DFT results

| formula | system | method | remark | result |
|---|---|---|---|---|
| a free-standing (-111) film of 3 cation layers cut from monoclinic (P21/c) ZrO2 | bare | r²SCAN on r²SCAN+rVV10 geometries | not checked against measurements | surface energy σ (mean of both faces) 1.14 J/m2; energy with respect to the bulk monoclinic (P21/c) phase 527.3 meV per cation; magnitude of the vacuum-level step across the film 0.00 eV |
| free-standing α-Al2O3(11-20) slab (corundum, R-3c) with 6 cation layers | Miller indices referred to a 4.8 × 4.8 × 13.0 Å cell, 2 HF adsorbed per 36 Å² surface cell on each side | LDA on r²SCAN+rVV10 geometries | not checked against measurements | surface energy σ (mean of both faces, relative to the crystal and free HF at 0 K) -0.13 J/m2; ΔE vs. bulk α phase (R-3c) + free HF at 0 K -23.4 meV per cation; ΔE_ads per HF vs. the bare slab (exothermic if negative) -2.807 eV |